Computed values

[DFT-r2SCAN] tetragonal Tl4Au3Rb (P4/mmm): N(E_F) including spin-orbit coupling = 0.43 per eV per atom
[DFT-r2SCAN] hexagonal LaPoF (P63/mmc): E_form = -2.9 eV per atom